First-principles data

silicon (100) surface (2×1) whose dimers each carry one hydrogen atom and one OH group, with all the groups on the same side of the row, Si atom (in Cl4Si2; bonded to Cl and Si, and to 2 O of the surface) of the adsorbed product of the step O-H* + O-Si(SiCl3)Cl2* → (O)2Si(SiCl3)Cl* + HCl (earlier: Si2Cl6 binds at O-H and loses Cl as HCl; SiCl3 = trichlorosilyl), 0.85 nm⁻² coverage / HSE06 ΔSCF on r2SCAN+rVV10 geometries (remark: its lab check passed, but had no case like this; the surface is metastable, as it has a lower form; the product may have lower forms) / Si 2p3/2 binding energy (referenced to the vacuum level of the adsorbate-free surface, calibrated to one measured line): 106.91 eV / Si 2p3/2 BE shift from the substrate signal: 3.23 eV
pristine CoSi2(111) terminated by a complete Si–Co–Si triple layer, surface Si atom (bonded to 3 Co and 2 Si, and to F of the adsorbate; 0.3 Å below the adsorbate-free surface's top heavy atom; one of 2 alike) beside intact adsorbed MoF6, 0.91 nm⁻² coverage / PBEsol ΔSCF on r2SCAN+rVV10 geometries (remark: its lab check passed, but had no case like this; partly dissociated, with a bond stretched by over 18%; at best metastable, as a reacted form is lower) / Si 2p3/2 core-level binding energy (CLBE, Fermi-level reference, aligned to one measured peak): 100.27 eV / Si 2p3/2 BE shift from the substrate signal: 0.69 eV
bare (0001) face of beta-Si3N4, surface Si atom (bonded to 3 N, and to F of the adsorbate; 0.3 Å below the adsorbate-free surface's top heavy atom) beside intact adsorbed CHF3, 0.67 nm⁻² coverage / r2SCAN ΔSCF on r2SCAN+rVV10 geometries (remark: its lab check passed, but had no case like this; the surface is metastable, as it has a lower form; at best metastable, as a reacted form is lower) / Si 2p3/2 binding energy (referenced to the vacuum level of the adsorbate-free surface, calibrated to one measured line): 107.53 eV / Si 2p3/2 BE shift from the substrate signal: 0.73 eV / Si 2p3/2 XPS shift due to initial-state effects, measured from the substrate's own peak: 0.58 eV / core-hole screening contribution to the Si 2p3/2 BE shift relative to the substrate signal: 0.15 eV
Ru(0001) (clean surface), Si atom (bonded to 2 H and 2 N) of intact adsorbed SiH2(NHtBu)2, 0.63 nm⁻² coverage / r2SCAN ΔSCF on r2SCAN+rVV10 geometries (remark: its lab check passed, but had no case like this; at best metastable, as a reacted form is lower) / Si 2p3/2 core-level binding energy (CLBE, Fermi-level reference, aligned to one measured peak): 100.96 eV
clean wurtzite ZnO(10-10), Si atom (in Cl3Si; bonded to 3 Cl, and to O of the surface) of the adsorbed product of the step Si2Cl6 → SiCl3* + SiCl3* (SiCl3 = trichlorosilyl), 0.75 nm⁻² coverage / r2SCAN ΔSCF on r2SCAN+rVV10 geometries (remark: its lab check passed, but had no case like this; the product may have lower forms) / Si 2p3/2 binding energy (referenced to the vacuum level of the adsorbate-free surface, calibrated to one measured line): 108.67 eV
dried a-SiO2 slab with a free OH coverage of 1.4 nm⁻² and strained Si exposed at the surface, surface Si atom (bonded to 4 O, and to N of the adsorbate; 1.4 Å below the adsorbate-free surface's top heavy atom) beside intact adsorbed SiH(NMe2)3, 0.69 nm⁻² coverage / PBEsol ΔSCF on r2SCAN+rVV10 geometries (remark: its lab check passed, but had no case like this; one small patch, and a learned potential made the glass; the surface is metastable, as it has a lower form; at best metastable, as a reacted form is lower) / Si 2p3/2 binding energy (referenced to the vacuum level of the adsorbate-free surface, calibrated to one measured line): 108.85 eV / Si 2p3/2 BE shift from the substrate signal: 0.28 eV
chlorinated α-Al2O3(0001), with 5.1 terminal Cl and 5.1 bridging OH per nm², Si atom (in SiH3; bonded to 3 H, and to 3 O of the surface) of the adsorbed product of the step O-H* + SiH3(NiPr2) → O-SiH3* + HNiPr2, coverage 0.73 per nm² / r2SCAN ΔSCF on r2SCAN+rVV10 geometries (remark: its lab check passed, but had no case like this; the product may have lower forms) / Si 2p3/2 binding energy (referenced to the vacuum level of the adsorbate-free surface, calibrated to one measured line): 108.40 eV